Calculated properties

crystal & theory & remark & reaction energy (electronic) [eV] & Gibbs free energy change at 200 °C for gaseous reactants and products each at 1 bar [eV] & Gibbs free energy change at 300 °C for gaseous reactants and products each at 1 bar [eV] & Gibbs free energy change at 400 °C for gaseous reactants and products each at 1 bar [eV] \\
\hline
reaction 1/2 [RhCl(CO)2]2(g) + 1/3 NH3(g) → Rh(s) + 2 CO(g) + 1/6 N2(g) + HCl(g) & RPBE//rev-vdW-DF2 & this method missed its lab check, putting depositions too far uphill & 1.93 & 0.18 & -0.14 & -0.45 \\
reaction Ru(C2H5)Cp(CO)2(g) + 16 N2O(g) → Ru(s) + 9 CO2(g) + 5 H2(g) + 16 N2(g) & RPBE//rev-vdW-DF2 & this method missed its lab check, putting depositions too far uphill & -38.02 & -48.06 & -49.83 & -51.63 \\